gaseous PdF2 by PBE0-D3(BJ) (remark: spin-orbit coupling is treated only roughly; a ground state's spin is unsure) -> coordination bond length Pd-F, central atom to ligand 1.864 Å, IAO atomic charge at the Pd center 1.16 e, q(Pd) of the central atom from Bader analysis 1.17 e
gaseous PdF3⁺, singlet, cation of: palladium trifluoride by ωB97X-D3(BJ) (remark: a ground state's spin is unsure) -> central atom–ligand distance d(Pd–F) 1.784 Å, F–Pd–F interatomic angle 102 degrees